A (010)-oriented surface of indium bismuth telluride (In3BiTe) [P2_1/m] (9.4 Å film) was studied in GGA-PBEsol, where its E_surf equals 0.28 J m⁻².